Simulation summary

According to HISS, an O-vacancy defect near the Hf0.5Zr0.5O2(100) (orthorhombic)/SiO2 (amorphous) interface (orthorhombic Hf0.5Zr0.5O2 side, distance to interface 1 = 5.9 Å) (remark: one site in one model; shallow levels aren't counted) has a stable charge q for EF at the VBM of orthorhombic Hf0.5Zr0.5O2 of 2 e and a preferred charge state with EF at the bottom of the conduction band of orthorhombic Hf0.5Zr0.5O2 of -2 e.